{"formula": "Σ49 (853)[-111] symmetric tilt grain boundary in bcc W", "xc": "GGA-PBEsol", "remark": "the same calculation in r2SCAN missed its lab check", "EGB [J/m²]": 2.373}
{"formula": "the (1 1 -2 10)[1-100] symmetric tilt grain boundary in hcp Ru", "xc": "GGA-PBEsol", "remark": "the same calculation in r2SCAN missed its lab check", "EGB [J/m²]": 2.247}
{"formula": "asymmetric 48.9° grain boundary (1 -4 0)/(-10 -2 7) (Σ51) in fcc Ir", "xc": "GGA-PBEsol", "remark": "not checked against measurements", "EGB [J/m²]": 2.08}
{"formula": "Σ3 (112)[1-10] symmetric tilt grain boundary in rock-salt HfN", "xc": "GGA-PBEsol", "remark": "not checked against measurements", "EGB [J/m²]": 2.205}
{"formula": "twin boundary on the (323) plane of β-Sn", "xc": "RPBE", "remark": "the same calculation in r2SCAN missed its lab check; a lower structure may exist; may depend on the cell's size; the boundary is a wide layer; sensitive to the k-points", "EGB [J/m²]": 0.204}
{"formula": "the Σ53 (950)[001] symmetric tilt grain boundary in fcc Al", "xc": "RPBE", "remark": "the same calculation in r2SCAN missed its lab check", "EGB [J/m²]": 0.513}
{"formula": "(11-22)[1-100] symmetric tilt grain boundary in AlB2-type TiB2", "xc": "GGA-PBEsol", "remark": "not checked against measurements", "EGB [J/m²]": 2.331}
{"formula": "Σ97 (5 5 12)[1-10] symmetric tilt grain boundary in bcc Mo", "xc": "RPBE", "remark": "the same calculation in r2SCAN missed its lab check", "EGB [J/m²]": 1.479}